Within r2SCAN, orthorhombic HfMnB₄ (Cmmm) is found to have a nearest neighbours (B–B) of 1.70 Å, a nearest neighbours (Mn–B) of 2.18 Å and a nearest neighbours (Hf–B) of 2.48 Å.
Within r2SCAN, tetragonal ScTi₂ZnC (P4/mmm) is found to have a nearest neighbours (Ti–C) of 2.09 Å, a nearest neighbours (Sc–C) of 2.20 Å and a nearest neighbours (Sc–Zn) of 2.96 Å.